We ran DD-PBE0 on HSE06 geometries on Ga-site Co (CoGa) in wurtzite gallium nitride [P6₃mc, #186] (charge +1, spin 5/2, about C3v symmetry, nucleus: Ga with 4 N at 1.94 to 1.95 Å, 4.51 Å from the atom with the most spin, mean of 3 alike) and found that its quadrupole coupling eQVzz/h of ⁶⁹Ga is -2.24 MHz and its net spin on the atom (in its Voronoi cell) is 0.000 electrons.